Calculated properties

When In2GaBNP3 (No. 1) (-2% biaxial strain in the (010) plane) is calculated with evGW@r2SCAN, the theoretical band gap is 0.63 eV.
We ran evGW@r2SCAN on CrFBr2 (No. 71) and found that its theoretical band gap is 4.38 eV.
When NiCu6Zn (No. 123) (-1.5% biaxial strain in the (001) plane) is calculated with r2SCAN, the theoretical band gap is 0.00 eV.
We ran rMS-RPBEl on V5W2Cr (I4/mmm) and found that its theoretical band gap is 0.00 eV.
We ran HSE06 on Au2Al2SeS3 (C2) (on the lattice of Ag2Al2SeS3) and found that its theoretical band gap is 2.71 eV.
When CaZrO3 (calcium zirconate) (No. 140) (on the lattice of SrZrO3) is calculated with HSE06, the theoretical band gap is 5.33 eV.
When Zr5CdPb3 (No. 193) (+1% biaxial strain in the (0001) plane) is calculated with HSE06, the theoretical band gap is 0.00 eV.
When Cu2GaAlS2Se2 (No. 5) is calculated with SCAN, the theoretical band gap is 1.27 eV.
We ran HISS on Ba2WTiO6 (No. 225) and found that its theoretical band gap is 0.00 eV.
When C6H8Cl2N2Pd (No. 13) (+2% biaxial strain in the (010) plane) is calculated with B3LYP, the theoretical band gap is 3.36 eV.
When C2H10N2O5 (P21212) (+2.4% biaxial strain in the (100) plane) is calculated with r2SCAN+D4, the theoretical band gap is 3.81 eV.
When Zr3AlP (Cmcm) is calculated with PBEsol, the theoretical band gap is 0.00 eV.
When GeC (P3m1) (at 20 GPa) is calculated with GW (G0W0 from PBE), the theoretical band gap is 2.62 eV.
When TaRh2Al (No. 123) is calculated with optB88-vdW, the theoretical band gap is 0.00 eV.
When NiO (nickel oxide) (No. 221) is calculated with r2SCAN+SOC (remark: not the ground state), the theoretical band gap is 0.00 eV. As measured, NiO (rocksalt, Fm-3m) has a band gap of 4.2 eV.
When CsRb2CdF5 (No. 71) is calculated with HLE17, the theoretical band gap is 6.22 eV.
We ran HSE12s on PtPdTe3Se (No. 156) and found that its theoretical band gap is 0.00 eV.
When NbMn4Co (No. 216) is calculated with PBEsol+DMFT, the theoretical band gap is 0.00 eV.
When YAlO2S (P4mm) (-1.2% biaxial strain in the (001) plane) is calculated with LAK, the theoretical band gap is 4.28 eV.
We ran PBEsol on L10 NiFe (+1.12% shear strain between [001] and [100]) and found that its theoretical band gap is 0.00 eV.
We ran DD-RSH-CAM on GaVO4 (gallium vanadate) (No. 63) (-0.75% uniaxial strain along [100]) and found that its theoretical band gap is 6.40 eV.
When Li2MnSnS4 (No. 7) is calculated with r2SCAN+rVV10, the theoretical band gap is 1.80 eV.
When PtSn2Ta2S10 (P-3m1) is calculated with rev-vdW-DF2, the theoretical band gap is 0.00 eV.
When VO2 (Fm-3m) is calculated with TPSS, the theoretical band gap is 0.00 eV. Experiment gives VO2 (monoclinic M1, P21/c) a band gap of 0.7 eV (approximate, insulating phase below 68 C).
When SrGe2I6 (No. 12) (-1% biaxial strain in the (001) plane) is calculated with evGW0@r2SCAN, the theoretical band gap is 3.47 eV.
When Pd3Fe7 (No. 12) (spins ferromagnetic) is calculated with HSE06, the theoretical band gap is 0.00 eV.
We ran PBEsol on YLuCr2O8 (I-4m2) (spins ferromagnetic) and found that its theoretical band gap is 0.00 eV.
We ran PBEsol+D3(BJ) on Cs2PbTe2 (No. 72) and found that its theoretical band gap is 1.62 eV.
When CsMnC3N3 (Fm-3m) (-2.25% uniaxial strain along [111]) is calculated with WC, the theoretical band gap is 0.00 eV.
When InAl3Sb2As2 (No. 160) (-0.75% biaxial strain in the (0001) plane) is calculated with mBEEF, the theoretical band gap is 0.19 eV.
When ZrNi3Ge2Si2 (No. 6) (+3.6% shear strain between [010] and [100]) is calculated with HSE06, the theoretical band gap is 0.00 eV.
When CTe2 (carbon ditelluride) (No. 64) is calculated with r2SCAN+D3(BJ), the theoretical band gap is 0.67 eV.